Relaxed structures from a DFT study of interstitial H near the interface of amorphous Al2O3 on monolayer WSe2

They can include metastable forms and reference structures, such as a clean host or a free molecule. Learned potentials proposed many of the starting structures, and made any amorphous part.

A periodic cell (Al64H9O100Se32W16, net moment 1 μB), relaxed in r2SCAN+rVV10:
221
Lattice="13.1978 0 0 0 11.4296 0 0 0 19.3007" pbc="T T T"
H 2.567 5.872 1.413
Se 4.013 0.963 1.549
Se 4.204 6.76 1.461
Se 2.356 9.544 1.526
Se 5.697 9.579 1.525
Se 0.713 0.924 1.594
Se 7.334 0.99 1.568
Se 10.614 0.974 1.614
Se 2.316 3.724 1.557
Se 5.679 3.813 1.554
Se 8.958 3.84 1.62
Se 12.214 3.839 1.638
Se 0.59 6.692 1.578
Se 7.371 6.676 1.559
Se 10.591 6.714 1.602
Se 8.983 9.554 1.57
Se 12.241 9.555 1.578
W 2.466 5.777 3.122
W 5.672 0.033 3.216
W 4.019 2.868 3.216
W 5.692 5.731 3.208
W 0.713 8.607 3.216
W 4.034 8.594 3.167
W 7.318 8.594 3.208
W 2.378 11.428 3.227
W 8.952 0.018 3.252
W 12.271 0.005 3.271
W 0.663 2.828 3.258
W 7.304 2.879 3.255
W 10.59 2.873 3.291
W 8.975 5.748 3.279
W 12.175 5.721 3.287
W 10.611 8.595 3.267
Se 2.355 3.864 4.847
Se 0.76 6.654 4.831
Se 0.742 0.943 4.919
Se 10.597 0.949 4.936
Se 4.018 0.975 4.892
Se 7.298 0.97 4.914
Se 5.643 3.836 4.901
Se 8.934 3.829 4.949
Se 4.047 6.701 4.85
Se 7.3 6.704 4.901
Se 2.397 9.507 4.863
Se 5.648 9.544 4.854
Se 8.931 9.534 4.892
Se 12.283 9.529 4.925
Se 12.251 3.814 4.955
Se 10.596 6.717 4.974
H 1.392 7.447 7.019
H 1.725 11.116 7.107
H 9.546 6.238 7.448
O 12.35 0.569 7.679
H 7.447 8.474 7.743
O 6.967 9.32 7.791
O 9.709 10.261 7.767
O 1.484 10.511 7.82
O 1.399 2.224 7.913
O 9.451 5.421 7.943
O 1.319 7.58 7.98
Al 10.629 0.398 8.052
O 6.858 6.103 8.133
O 4.216 7.477 8.113
O 9.094 1.119 8.227
O 6.61 0.426 8.305
O 11.637 3.2 8.344
O 7.06 3.369 8.317
O 12.033 5.971 8.342
O 12.129 8.946 8.348
O 4.278 1.906 8.4
Al 8.029 10.86 8.366
Al 12.968 2.153 8.451
O 4.382 4.706 8.532
Al 5.318 8.906 8.491
O 4.221 10.274 8.608
Al 13.004 10.539 8.584
Al 5.365 3.269 8.701
Al 12.861 7.364 8.724
Al 10.909 4.713 8.832
Al 7.934 4.941 8.812
Al 5.355 6.277 8.892
Al 5.049 0.386 8.985
Al 2.721 7.296 9.035
Al 2.604 1.987 9.076
Al 8.245 2.314 9.11
Al 10.563 9.426 9.056
Al 2.445 10.252 9.367
O 9.303 3.681 9.537
O 11.35 11.01 9.646
O 5.929 7.987 9.829
O 2.3 5.817 9.868
O 9.747 8.18 9.88
O 2.692 0.452 10.018
O 0.718 10.055 10.028
O 8.343 10.451 10.107
O 13.144 1.704 10.225
Al 3.592 4.58 10.198
O 2.873 8.637 10.209
O 2.463 3.154 10.434
O 5.271 3.349 10.531
O 0.105 7.393 10.474
O 7.716 1.712 10.649
O 5.086 0.589 10.73
O 7.582 4.994 10.663
O 10.627 5.473 10.657
O 4.906 5.887 10.652
Al 11.938 0.687 11.142
Al 0.992 5.942 11.122
Al 8.5 8.925 11.119
Al 9.214 4.402 11.242
O 0.044 4.418 11.262
Al 10.671 7.22 11.284
Al 8.535 0.248 11.449
Al 13.164 9.174 11.379
Al 0.891 2.757 11.501
Al 5.73 7.619 11.504
Al 6.123 1.777 11.553
Al 6.009 4.712 11.59
Al 3.504 0.566 11.664
O 10.22 0.887 11.657
O 11.438 8.822 11.706
O 9.057 7.419 11.981
Al 2.972 8.624 12.002
O 6.874 8.89 12.032
O 10.422 3.434 12.159
Al 11.707 4.686 12.174
O 12.617 10.796 12.243
O 3.588 10.314 12.405
O 1.855 0.964 12.548
O 1.996 6.18 12.494
O 9.051 10.051 12.491
O 7.04 0.396 12.563
O 12.537 1.809 12.646
O 4.362 7.751 12.64
O 1.292 8.83 12.552
O 6.585 3.254 12.652
O 6.424 6.316 12.651
O 11.651 6.439 12.659
O 4.295 1.847 12.801
O 4.493 4.731 13.029
O 1.779 3.421 13.064
O 8.731 5.068 13.133
Al 10.811 9.964 13.072
Al 10.576 1.883 13.222
Al 8.086 6.706 13.171
Al 0.299 0.465 13.476
Al 7.354 9.617 13.612
Al 2.619 5.077 13.714
O 8.716 2.164 13.783
O 12.204 4.254 13.831
Al 4.985 6.432 13.813
Al 2.724 1.923 13.895
Al 5.182 3.177 13.919
Al 7.936 3.732 13.904
O 10.795 0.043 14.054
Al 7.494 0.964 14.15
Al 3.936 10.342 14.136
Al 11.798 7.032 14.292
Al 1.168 8.936 14.292
Al 0.47 3.519 14.371
O 7.881 7.997 14.362
O 10.963 8.653 14.378
O 5.566 9.924 14.631
O 0.481 10.514 14.712
O 3.551 6.162 14.84
O 7.917 10.835 14.801
O 3.32 0.423 14.871
O 0.93 1.832 14.859
O 6.128 1.776 14.936
O 6.538 4.281 14.868
O 2.867 9.067 14.853
O 10.974 2.287 14.982
O 3.649 3.168 14.956
O 1.396 4.876 15.039
O 0.204 7.609 14.952
Al 11.2 4.029 15.326
O 11.093 5.915 15.484
O 5.832 6.927 15.465
Al 10.631 0.619 15.737
O 9.396 4.147 15.923
Al 7.554 7.607 16.102
Al 10.556 8.913 16.122
O 12.79 3.583 16.25
O 8.95 1.172 16.416
Al 4.384 6.403 16.352
Al 5.758 10.118 16.41
O 12.236 0.492 16.547
O 9.403 7.675 16.536
O 9.921 10.446 16.545
Al 0.187 10.544 16.542
Al 3.206 0.492 16.644
Al 6.613 4.671 16.572
Al 8.23 10.881 16.554
Al 6.074 1.736 16.711
Al 0.272 1.826 16.659
Al 3.612 3.454 16.716
Al 0.878 4.788 16.713
Al 9.647 5.903 16.678
Al 3.02 8.933 16.67
Al 0.179 7.777 16.776
O 7.173 9.187 16.837
O 7.759 5.949 16.895
O 12.144 9.04 16.89
Al 8.959 2.793 17.022
O 4.837 4.768 17.002
O 1.335 9.143 17.017
O 4.06 10.358 16.974
O 6.587 0.123 17.093
O 1.502 0.474 17.082
O 4.322 1.845 17.165
O 7.146 3.076 17.267
O 2.02 3.606 17.357
O 3.726 7.572 17.375
O 0.37 6.239 17.479
O 10.234 2.834 18.22
O 10.483 5.443 18.161
H 11.391 5.767 18.22
H 11.779 2.34 18.347
O 12.78 2.147 18.399
H 10.42 3.795 18.392
H 13.172 2.868 18.911

A periodic cell (Al64H9O100Se32W16, net moment 1 μB), relaxed in r2SCAN+rVV10:
221
Lattice="13.1978 0 0 0 11.4296 0 0 0 19.3007" pbc="T T T"
Se 3.712 0.744 1.547
Se 3.706 6.427 1.548
Se 2.043 9.299 1.528
Se 5.365 9.315 1.522
Se 0.418 0.723 1.6
Se 7.031 0.75 1.565
Se 10.322 0.753 1.601
Se 2.048 3.588 1.571
Se 5.37 3.584 1.566
Se 8.667 3.605 1.604
Se 11.945 3.628 1.648
Se 0.377 6.445 1.585
Se 7.031 6.442 1.553
Se 10.307 6.472 1.628
Se 8.674 9.319 1.565
Se 11.951 9.316 1.581
W 3.709 2.647 3.234
W 2.049 5.495 3.228
W 5.373 5.498 3.219
W 0.405 8.351 3.246
W 3.707 8.356 3.182
W 7.007 8.353 3.211
W 2.08 11.194 3.22
W 5.365 11.216 3.209
W 8.66 11.215 3.246
W 0.423 2.645 3.264
W 7.013 2.644 3.25
W 10.305 2.653 3.28
W 8.653 5.507 3.266
W 11.954 5.516 3.294
W 10.307 8.376 3.261
W 11.973 11.21 3.26
Se 0.452 0.727 4.897
Se 3.722 0.732 4.889
Se 6.998 0.732 4.903
Se 10.316 0.734 4.922
Se 2.075 3.606 4.917
Se 5.355 3.603 4.904
Se 8.646 3.601 4.941
Se 0.426 6.452 4.926
Se 3.713 6.457 4.868
Se 6.991 6.469 4.902
Se 10.297 6.479 4.936
Se 2.087 9.282 4.874
Se 5.342 9.302 4.861
Se 8.633 9.303 4.894
Se 11.969 9.311 4.925
Se 11.968 3.596 4.951
H 1.565 8.144 7.175
H 1.853 11.179 7.153
H 9.601 6.296 7.454
O 12.4 0.63 7.671
H 7.495 8.57 7.706
O 9.762 10.3 7.746
O 7.008 9.411 7.764
O 1.58 10.551 7.833
O 1.46 2.24 7.895
O 9.511 5.471 7.935
Al 10.686 0.43 8.049
O 1.424 7.685 8.016
O 6.919 6.139 8.111
O 4.274 7.56 8.145
O 9.163 1.172 8.211
O 6.691 0.516 8.312
O 11.727 3.284 8.338
O 7.12 3.424 8.309
O 12.081 6.054 8.283
O 12.211 9.014 8.314
O 4.342 1.975 8.376
Al 13.031 2.21 8.447
Al 8.091 10.921 8.359
O 4.437 4.772 8.52
Al 5.383 8.977 8.509
O 4.295 10.345 8.634
Al 13.079 10.608 8.572
Al 5.426 3.338 8.694
Al 12.94 7.423 8.685
Al 10.983 4.787 8.816
Al 8 4.99 8.805
Al 5.422 6.341 8.873
Al 5.122 0.463 8.975
Al 10.635 9.466 9.028
Al 2.672 2.048 9.061
Al 8.304 2.362 9.092
Al 2.802 7.409 9.123
Al 2.518 10.307 9.439
O 9.371 3.726 9.52
O 11.404 11.059 9.632
O 6.054 8.038 9.804
O 2.359 5.9 9.887
O 9.813 8.224 9.851
O 2.762 0.533 10.02
O 0.766 10.138 10.024
O 8.413 10.51 10.098
O 0.008 1.768 10.222
Al 3.652 4.657 10.184
O 2.953 8.724 10.309
O 2.526 3.226 10.411
O 0.123 7.435 10.445
O 5.345 3.427 10.524
O 10.707 5.522 10.637
O 4.987 5.952 10.634
O 5.173 0.704 10.706
O 7.807 1.783 10.651
O 7.666 5.054 10.656
Al 12.002 0.749 11.137
Al 1.049 6.027 11.14
Al 8.581 8.979 11.106
Al 9.298 4.444 11.222
O 0.121 4.483 11.261
Al 10.75 7.271 11.26
Al 13.194 9.229 11.338
Al 8.612 0.305 11.442
Al 6.216 1.856 11.544
Al 0.965 2.828 11.491
Al 5.815 7.678 11.476
Al 3.603 0.654 11.649
Al 6.09 4.787 11.573
O 10.293 0.95 11.661
O 11.477 8.884 11.682
O 9.138 7.471 11.964
O 6.962 8.94 12.025
O 10.506 3.488 12.155
Al 11.787 4.74 12.174
Al 3.035 8.737 12.206
O 12.653 10.856 12.239
O 3.755 10.434 12.333
O 2.04 6.241 12.524
O 1.266 8.881 12.484
O 9.127 10.11 12.483
O 7.122 0.467 12.557
O 1.944 1.007 12.557
O 6.655 3.334 12.648
O 11.726 6.494 12.645
O 4.469 7.778 12.595
O 12.629 1.867 12.655
O 6.505 6.363 12.652
O 4.372 1.931 12.803
O 4.547 4.811 13.049
O 1.864 3.469 13.055
O 8.819 5.123 13.134
Al 10.893 10.032 13.062
Al 10.656 1.941 13.232
Al 8.169 6.759 13.155
Al 0.391 0.5 13.454
Al 7.439 9.675 13.601
Al 2.694 5.136 13.71
O 8.796 2.236 13.795
O 12.292 4.31 13.833
Al 5.042 6.529 13.795
Al 2.813 1.964 13.9
Al 5.251 3.249 13.911
Al 7.999 3.797 13.889
O 10.866 0.106 14.059
Al 7.583 1.021 14.145
Al 4.031 10.381 14.084
Al 1.262 8.979 14.23
Al 11.894 7.093 14.275
O 2.979 9.021 14.342
Al 0.558 3.56 14.357
O 7.965 8.042 14.358
O 11.069 8.72 14.374
O 5.673 9.997 14.601
O 0.589 10.561 14.7
O 8.022 10.892 14.793
O 3.436 0.449 14.872
O 1.042 1.886 14.873
O 6.225 1.853 14.927
O 6.613 4.368 14.87
O 3.614 6.241 14.861
O 0.306 7.652 14.92
O 11.066 2.346 14.993
O 3.739 3.213 14.969
O 1.494 4.904 15.04
Al 11.299 4.088 15.334
O 11.2 5.979 15.481
O 5.87 7.083 15.511
Al 10.74 0.672 15.747
O 9.505 4.212 15.952
Al 7.667 7.681 16.101
Al 10.698 8.972 16.128
O 12.884 3.637 16.262
Al 4.457 6.469 16.332
O 9.055 1.221 16.435
Al 5.851 10.157 16.367
O 12.359 0.538 16.542
O 9.521 7.743 16.54
Al 0.331 10.593 16.513
Al 8.335 10.931 16.546
Al 3.322 0.504 16.626
Al 6.711 4.728 16.577
O 10.035 10.494 16.556
Al 6.172 1.787 16.697
Al 0.385 1.874 16.655
Al 3.709 3.493 16.721
Al 0.984 4.829 16.71
Al 9.756 5.966 16.669
Al 0.366 7.83 16.715
O 7.272 9.249 16.839
O 7.85 6.021 16.873
O 12.32 9.096 16.867
Al 9.065 2.846 17.03
O 4.917 4.852 17.013
O 1.557 9.172 16.974
O 4.166 10.348 17.021
O 6.674 0.17 17.061
O 1.623 0.502 17.091
O 4.421 1.881 17.164
O 7.238 3.133 17.265
O 2.125 3.657 17.374
O 0.596 6.321 17.471
O 3.81 7.499 17.653
Al 3.076 9.189 17.855
O 10.594 5.496 18.147
O 10.329 2.881 18.241
H 11.469 5.878 18.271
O 12.925 2.204 18.402
H 11.93 2.406 18.369
H 10.526 3.839 18.405
H 3.809 7.055 18.53
H 0.153 2.901 18.921

A periodic cell (Al64H9O100Se32W16, charge +1), relaxed in r2SCAN+rVV10:
221
Lattice="13.1978 0 0 0 11.4296 0 0 0 19.3007" pbc="T T T"
H 3.922 8.18 1.386
Se 3.914 6.407 1.485
Se 7.247 6.567 1.548
Se 2.187 9.485 1.543
Se 5.643 9.493 1.522
Se 0.613 0.871 1.609
Se 3.914 0.88 1.558
Se 7.245 0.893 1.573
Se 10.524 0.888 1.61
Se 2.243 3.696 1.576
Se 5.585 3.694 1.573
Se 8.872 3.739 1.615
Se 0.584 6.576 1.572
Se 10.515 6.604 1.622
Se 8.895 9.453 1.566
Se 12.144 9.457 1.582
Se 12.145 3.757 1.65
W 3.923 8.464 3.148
W 3.914 2.772 3.244
W 2.256 5.62 3.221
W 5.583 5.623 3.215
W 0.601 8.483 3.232
W 7.226 8.483 3.203
W 2.278 11.354 3.238
W 5.575 11.363 3.219
W 0.619 2.778 3.278
W 7.225 2.777 3.265
W 10.507 2.786 3.29
W 8.863 5.642 3.271
W 12.162 5.652 3.288
W 10.516 8.503 3.267
W 8.866 11.347 3.254
W 12.172 11.347 3.271
Se 2.299 9.41 4.849
Se 5.55 9.428 4.84
Se 0.639 0.865 4.921
Se 3.93 0.864 4.908
Se 7.209 0.864 4.919
Se 10.509 0.864 4.934
Se 2.277 3.738 4.928
Se 5.561 3.737 4.914
Se 0.635 6.586 4.914
Se 3.921 6.582 4.854
Se 7.196 6.603 4.903
Se 10.508 6.607 4.947
Se 8.837 9.43 4.898
Se 12.176 9.443 4.929
Se 8.853 3.738 4.954
Se 12.168 3.738 4.96
H 1.443 8.271 7.227
H 1.721 11.216 7.185
H 9.572 6.289 7.492
O 12.356 0.59 7.673
H 7.456 8.472 7.763
O 6.983 9.324 7.776
O 9.726 10.275 7.755
O 1.496 10.508 7.806
O 1.422 2.181 7.889
O 9.477 5.445 7.939
O 1.356 7.666 7.976
Al 10.64 0.409 8.066
O 6.885 6.124 8.123
O 4.246 7.504 8.099
O 9.107 1.137 8.216
O 6.618 0.421 8.28
O 11.679 3.241 8.328
O 7.086 3.387 8.309
O 12.06 6.008 8.32
O 12.158 8.976 8.331
O 4.301 1.928 8.388
Al 12.989 2.171 8.447
Al 8.043 10.871 8.364
O 4.408 4.728 8.517
Al 5.338 8.93 8.497
O 4.23 10.292 8.6
Al 13.012 10.573 8.608
Al 5.391 3.289 8.704
Al 12.892 7.396 8.716
Al 10.943 4.747 8.832
Al 7.958 4.962 8.811
Al 5.382 6.3 8.889
Al 5.065 0.404 8.978
Al 2.753 7.33 9.026
Al 10.583 9.437 9.044
Al 2.628 2.005 9.069
Al 8.277 2.341 9.111
Al 2.464 10.269 9.384
O 9.333 3.704 9.532
O 11.368 11.024 9.643
O 2.295 5.846 9.82
O 5.952 8.002 9.827
O 9.774 8.191 9.872
O 2.713 0.474 10.013
O 0.739 10.075 10.034
O 8.37 10.466 10.1
O 13.165 1.719 10.214
Al 3.597 4.615 10.172
O 2.908 8.657 10.216
O 2.473 3.186 10.409
O 5.292 3.366 10.525
O 0.11 7.411 10.472
O 7.734 1.724 10.636
O 10.658 5.496 10.649
O 4.91 5.905 10.643
O 5.108 0.606 10.722
O 7.602 5.012 10.655
Al 11.96 0.713 11.149
Al 1.011 5.964 11.108
Al 8.532 8.944 11.12
Al 9.24 4.429 11.24
O 0.069 4.439 11.257
Al 10.704 7.241 11.283
Al 8.558 0.267 11.445
Al 13.184 9.193 11.387
Al 6.143 1.796 11.546
Al 0.913 2.776 11.499
Al 5.758 7.65 11.508
Al 6.022 4.733 11.584
Al 3.529 0.582 11.662
O 10.242 0.912 11.653
O 11.458 8.847 11.706
O 9.087 7.439 11.977
Al 2.996 8.631 12.009
O 6.904 8.915 12.029
O 10.447 3.457 12.155
Al 11.735 4.706 12.174
O 12.642 10.819 12.243
O 3.608 10.331 12.401
O 1.88 0.991 12.54
O 2.047 6.199 12.46
O 9.076 10.075 12.488
O 7.064 0.419 12.557
O 12.566 1.833 12.637
O 6.609 3.274 12.643
O 6.452 6.339 12.64
O 4.394 7.775 12.647
O 1.313 8.843 12.553
O 11.68 6.46 12.657
O 4.323 1.867 12.793
O 4.525 4.754 13.031
O 1.81 3.446 13.057
O 8.758 5.088 13.124
Al 10.835 9.987 13.074
Al 10.597 1.908 13.223
Al 8.114 6.728 13.167
Al 0.327 0.489 13.473
Al 7.383 9.639 13.611
Al 2.654 5.104 13.703
O 8.743 2.187 13.786
O 12.233 4.274 13.829
Al 5.02 6.454 13.816
Al 2.754 1.946 13.888
Al 5.209 3.198 13.917
Al 7.954 3.75 13.882
O 10.82 0.069 14.051
Al 7.517 0.986 14.143
Al 3.965 10.363 14.13
Al 11.828 7.056 14.29
Al 1.195 8.961 14.292
Al 0.504 3.547 14.365
O 7.912 8.018 14.36
O 10.994 8.677 14.378
O 5.595 9.946 14.626
O 0.51 10.539 14.712
O 3.582 6.188 14.841
O 7.944 10.861 14.8
O 3.347 0.445 14.863
O 6.153 1.799 14.933
O 0.955 1.855 14.852
O 6.572 4.302 14.863
O 2.896 9.089 14.85
O 11.006 2.31 14.983
O 3.677 3.188 14.955
O 1.428 4.907 15.028
O 0.235 7.633 14.952
Al 11.235 4.053 15.327
O 11.13 5.94 15.487
O 5.867 6.946 15.466
Al 10.658 0.64 15.736
O 9.446 4.172 15.945
Al 7.589 7.63 16.102
Al 10.588 8.936 16.122
O 12.831 3.608 16.25
O 8.986 1.196 16.427
Al 4.417 6.428 16.354
Al 5.788 10.143 16.404
O 9.436 7.698 16.54
O 9.95 10.467 16.545
Al 0.217 10.566 16.54
Al 3.236 0.519 16.635
O 12.262 0.511 16.551
Al 0.291 1.843 16.642
Al 6.651 4.696 16.565
Al 8.26 10.906 16.551
Al 6.105 1.762 16.707
Al 3.648 3.485 16.713
Al 0.918 4.822 16.705
Al 9.686 5.926 16.683
Al 3.052 8.955 16.664
Al 0.208 7.802 16.772
O 7.202 9.21 16.838
O 7.796 5.972 16.901
O 12.176 9.066 16.893
Al 8.995 2.817 17.03
O 4.876 4.794 17.003
O 1.368 9.165 17.021
O 4.09 10.383 16.974
O 6.617 0.148 17.095
O 1.53 0.503 17.079
O 4.352 1.87 17.166
O 7.179 3.1 17.27
O 2.069 3.667 17.372
O 3.767 7.601 17.384
O 0.396 6.266 17.483
O 10.259 2.863 18.248
O 10.539 5.476 18.166
H 11.457 5.78 18.185
H 11.82 2.378 18.348
O 12.822 2.182 18.397
H 10.453 3.827 18.398
H 0.028 2.932 18.855

A periodic cell (Al64H9O100Se32W16, charge +1), relaxed in r2SCAN+rVV10:
221
Lattice="13.1978 0 0 0 11.4296 0 0 0 19.3007" pbc="T T T"
H 2.41 5.838 1.421
Se 3.999 6.676 1.48
Se 2.206 9.492 1.541
Se 5.54 9.508 1.535
Se 0.574 0.884 1.606
Se 3.874 0.899 1.563
Se 7.185 0.923 1.575
Se 10.471 0.924 1.607
Se 2.205 3.675 1.564
Se 5.533 3.746 1.564
Se 8.819 3.778 1.61
Se 12.092 3.79 1.632
Se 7.203 6.615 1.557
Se 0.468 6.663 1.561
Se 10.447 6.65 1.613
Se 8.828 9.494 1.569
Se 12.094 9.506 1.578
W 3.875 2.804 3.237
W 2.227 5.674 3.181
W 5.531 5.665 3.216
W 0.56 8.541 3.225
W 3.877 8.529 3.183
W 7.165 8.528 3.215
W 2.235 11.376 3.24
W 5.525 11.393 3.23
W 0.566 2.808 3.262
W 7.17 2.818 3.258
W 10.459 2.824 3.282
W 8.814 5.679 3.271
W 12.097 5.687 3.273
W 10.463 8.547 3.263
W 8.813 11.389 3.254
W 12.122 11.387 3.268
Se 0.591 0.904 4.914
Se 3.88 0.905 4.911
Se 7.16 0.909 4.921
Se 10.462 0.906 4.931
Se 2.228 3.781 4.895
Se 5.509 3.776 4.909
Se 8.803 3.772 4.948
Se 12.123 3.777 4.947
Se 0.586 6.623 4.882
Se 3.87 6.624 4.854
Se 7.147 6.638 4.907
Se 10.459 6.648 4.942
Se 2.244 9.448 4.87
Se 5.503 9.472 4.872
Se 8.787 9.473 4.898
Se 12.126 9.485 4.925
H 1.46 8.255 7.218
H 1.736 11.222 7.197
H 9.584 6.277 7.491
O 12.366 0.58 7.675
H 7.473 8.457 7.769
O 7 9.309 7.781
O 9.741 10.261 7.755
O 1.51 10.511 7.812
O 1.438 2.169 7.888
O 9.492 5.433 7.938
O 1.372 7.656 7.973
Al 10.653 0.395 8.068
O 6.9 6.112 8.125
O 4.261 7.491 8.097
O 9.12 1.123 8.217
O 6.632 0.406 8.281
O 11.698 3.236 8.325
O 7.1 3.374 8.308
O 12.072 6.002 8.316
O 12.175 8.967 8.33
O 4.315 1.914 8.389
Al 13.004 2.16 8.445
Al 8.057 10.856 8.365
O 4.423 4.714 8.516
Al 5.353 8.918 8.496
O 4.244 10.279 8.603
Al 13.026 10.565 8.61
Al 5.405 3.275 8.704
Al 12.908 7.387 8.715
Al 10.959 4.739 8.83
Al 7.973 4.948 8.81
Al 5.397 6.288 8.889
Al 5.08 0.39 8.979
Al 2.768 7.319 9.024
Al 10.6 9.423 9.043
Al 2.643 1.992 9.069
Al 8.291 2.328 9.11
Al 2.478 10.258 9.387
O 9.349 3.69 9.531
O 11.383 11.011 9.645
O 2.309 5.833 9.817
O 5.964 7.989 9.827
O 9.79 8.179 9.872
O 2.727 0.463 10.015
O 0.753 10.063 10.037
O 8.385 10.453 10.101
O 13.179 1.707 10.213
Al 3.61 4.603 10.171
O 2.921 8.644 10.216
O 2.487 3.174 10.408
O 5.308 3.352 10.524
O 0.126 7.399 10.47
O 7.749 1.712 10.636
O 10.674 5.483 10.647
O 4.924 5.891 10.642
O 5.122 0.592 10.723
O 7.617 4.998 10.655
Al 11.974 0.701 11.15
Al 1.026 5.952 11.105
Al 8.548 8.932 11.12
Al 9.256 4.416 11.238
O 0.083 4.426 11.257
Al 10.719 7.228 11.282
Al 8.573 0.254 11.445
Al 0.001 9.18 11.388
Al 6.158 1.783 11.545
Al 0.927 2.764 11.498
Al 5.773 7.639 11.508
Al 6.036 4.72 11.583
Al 3.544 0.569 11.664
O 10.257 0.9 11.653
O 11.473 8.833 11.705
O 9.102 7.426 11.976
Al 3.01 8.617 12.009
O 6.92 8.903 12.029
O 10.462 3.445 12.155
Al 11.749 4.693 12.173
O 12.655 10.806 12.245
O 3.622 10.318 12.402
O 1.894 0.977 12.541
O 2.063 6.186 12.457
O 9.092 10.062 12.489
O 7.079 0.407 12.557
O 12.581 1.821 12.636
O 6.623 3.26 12.642
O 6.467 6.326 12.639
O 4.41 7.762 12.647
O 1.328 8.83 12.554
O 11.695 6.447 12.657
O 4.336 1.854 12.794
O 4.541 4.74 13.028
O 1.824 3.433 13.056
O 8.773 5.076 13.124
Al 10.851 9.976 13.073
Al 10.612 1.896 13.224
Al 8.129 6.715 13.166
Al 0.341 0.477 13.473
Al 7.398 9.627 13.612
Al 2.67 5.091 13.7
O 8.758 2.175 13.788
O 12.247 4.261 13.829
Al 5.037 6.441 13.814
Al 2.768 1.933 13.888
Al 5.223 3.185 13.916
Al 7.967 3.737 13.878
O 10.835 0.057 14.052
Al 7.531 0.974 14.143
Al 3.979 10.35 14.132
Al 11.843 7.044 14.29
Al 1.21 8.95 14.293
Al 0.519 3.535 14.364
O 7.927 8.006 14.359
O 11.01 8.666 14.377
O 5.609 9.934 14.628
O 0.523 10.528 14.713
O 3.598 6.173 14.837
O 7.959 10.849 14.8
O 3.36 0.433 14.865
O 0.967 1.844 14.852
O 6.167 1.786 14.933
O 6.588 4.29 14.861
O 2.909 9.077 14.851
O 11.022 2.298 14.985
O 3.691 3.176 14.955
O 1.442 4.896 15.025
O 0.25 7.62 14.952
Al 11.25 4.042 15.327
O 11.148 5.929 15.489
O 5.883 6.933 15.464
Al 10.67 0.627 15.737
O 9.464 4.161 15.95
Al 7.604 7.618 16.102
Al 10.602 8.924 16.121
O 12.848 3.599 16.25
Al 4.432 6.415 16.35
O 9.002 1.184 16.431
Al 5.801 10.131 16.405
O 9.451 7.686 16.539
O 9.963 10.454 16.544
Al 0.23 10.554 16.541
Al 3.248 0.507 16.637
O 12.273 0.497 16.554
Al 0.298 1.831 16.64
Al 6.666 4.685 16.563
Al 8.273 10.893 16.552
Al 6.118 1.75 16.707
Al 3.665 3.475 16.713
Al 0.935 4.814 16.702
Al 9.703 5.915 16.685
Al 3.066 8.944 16.666
Al 0.223 7.791 16.772
O 7.216 9.198 16.837
O 7.812 5.96 16.901
O 12.189 9.053 16.894
Al 9.008 2.806 17.032
O 4.893 4.782 17.001
O 1.381 9.155 17.021
O 4.102 10.372 16.974
O 6.631 0.136 17.094
O 1.542 0.496 17.081
O 4.365 1.859 17.167
O 7.192 3.089 17.268
O 2.09 3.67 17.379
O 3.775 7.583 17.378
O 0.413 6.255 17.487
O 10.557 5.472 18.17
H 11.478 5.769 18.18
H 11.821 2.372 18.345
O 10.265 2.858 18.256
O 12.824 2.179 18.395
H 10.459 3.823 18.403
H 0.027 2.934 18.846
